Calculated properties

Calculations on C16H12Cu2HgI4N2S (C2/c, monoclinic) with r2SCAN+rVV10 yield an atomic volume of 14.5 Å^3/atom.
With r2SCAN+U, we obtain for SrMnF6 (P-31c) a mh* (ab plane) of 13 m0 and a hole mass parallel to the c-axis of 19 m0.
With r²SCAN, we obtain for Sc3HfIr2 (Pmc21, orthorhombic) a 3d orbital population per Sc atom (occupied states) of 1.8, an occupied Sc 3d band center relative to the Fermi level of -2.00 eV, a 5d orbital population per Hf atom (occupied states) of 2.9, an occupied Hf 5d band center relative to the Fermi level of -2.27 eV, a 5d orbital population per Ir atom (occupied states) of 8.1 and an occupied Ir 5d band center relative to the Fermi level of -2.91 eV.
Calculations on Rb4PaU3S12 (Im-3m, cubic) with r2SCAN+rVV10 yield an electron DOS effective mass of 7.0 m0, a conduction band effective density of states Nc at 300 K of 4.6e+20 cm^-3, a spacing of the two lowest conduction bands in the spin channel of the CBM of 0.00 eV, a mh* of 0.62 m0, a DOS effective mass m*_DOS (holes) of 3.0 m0 and a NV (300 K) of 1.3e+20 cm^-3.
With r2SCAN+rVV10 shifted to the HSE06 gap, we obtain for NaBaAgSnSe4 (I-4, tetragonal) a calculated blueshift of the absorption onset from the bandgap of 0.63 eV, a direct absorption edge (α = 10 μm⁻¹) of 2.69 eV, an α_direct at λ = 589 nm of 0.00 per μm and an ideal PCE at 0.5 μm absorber thickness (direct transitions only) of 11.3 %.
With r2SCAN+rVV10, we obtain for Ba3Sn2O7 (Cmmm, orthorhombic) an E_f of -2.56 eV/atom.
Calculations on Y5IrZn4 (P4/mmm, tetragonal) with r²SCAN yield an absorptive part of the interband relative permittivity at 3 eV of 12 and an absorptive part of the interband relative permittivity at 5 eV of 7.4.
With HSE, we obtain for Ge5F12 (P21/c, monoclinic) a calculated energy gap of 5.83 eV.
With r²SCAN, we obtain for Ca2Pt4Ge3Bi (P-4m2, tetragonal) an absorption cross section per particle volume (C_abs/V) for a small sphere immersed in water, 400 to 700 nm of 27 μm²/μm³ and an absorption cross section per particle volume (C_abs/V) for a small sphere immersed in water, 700 to 1350 nm of 5.4 μm²/μm³.
With r²SCAN, we obtain for Co2ZnAl3 (P4/mmm, tetragonal) a bandwidth of hyperbolic dispersion of 0.00 eV and an average interband ε₂ between 800 and 2500 nm of 39.
Calculations on La3Ag2Ga7 (R-3m) with r²SCAN yield a 5d orbital population per La atom (occupied states) of 2.3, an occupied La 5d band center relative to the Fermi level of -2.21 eV, a 4f orbital population per La atom (occupied states) of 0.2, an occupied La 4f band center relative to the Fermi level of -1.55 eV, a 4d orbital population per Ag atom (occupied states) of 9.7 and an occupied Ag 4d band center relative to the Fermi level of -5.48 eV.
Calculations on TiTaPdAu (P4mm, tetragonal) with r²SCAN yield a real part of the dielectric function at 633 nm of 4.0 and an ε2 at 633 nm of 31.
Calculations on Mn2VCl6 (C2/m, monoclinic) with r2SCAN+U+rVV10 shifted to the HSE06 gap yield a RI (long-wavelength limit) of 1.84, an electronic dielectric constant of 3.39, a real refractive index (589 nm) of 1.88, a long-wavelength birefringence of 0.064, a birefringence at a wavelength of 589 nm of 0.074 and an Abbe number (νd) of 36.
With r2SCAN+rVV10, we obtain for RaSb (P-62m, hexagonal) a 5s orbital population per Sb atom (occupied states) of 1.8, a normalized first moment of the occupied Sb 5s projected density of states about the VBM of -8.11 eV, a 5p orbital population per Sb atom (occupied states) of 4.5 and a normalized first moment of the occupied Sb 5p projected density of states about the VBM of -1.27 eV.
Calculations on Sr2InSnSe5 (Cmc21, orthorhombic) with r2SCAN+rVV10 yield a Sr 4d partial density of states at the Fermi level per eV per Sr atom of 0.10, an In 5s partial density of states at the Fermi level per eV per In atom of 0.072, an In 5p partial density of states at the Fermi level per eV per In atom of 0.066, a Sn 5s partial density of states at the Fermi level per eV per Sn atom of 1.03, a Sn 5p partial density of states at the Fermi level per eV per Sn atom of 0.16 and a Se 4p partial density of states at the Fermi level per eV per Se atom of 0.43.
Calculations on Sc8As3Te4S (R-3m) with r²SCAN yield a shear modulus of 52.1 GPa, a tensile modulus of 128 GPa, a Poisson ratio (ν) of 0.23, a ρ of 5.19 g/cm³, a bulk modulus of 79.0 GPa and an A^U of 0.47.